Simulation summary

| Formula | Space group | Case | Theory | Remark | Result |
|---|---|---|---|---|---|
| trigonal RbPtO6I | #149 | (11-20) in-plane biaxial strain of -1.6% | r²SCAN | - | softest optical mode frequency at q = 0 (negative if unstable) 73.18 cm^-1; mean high-frequency relative permittivity 3.735; zero-frequency electronic refractive index (directional average) 1.933 |
| monoclinic Hg3BiClI2 | #6 | - | GGA-PBEsol | doubtful | softest optical mode frequency at q = 0 (negative if unstable) -34.13 cm^-1 |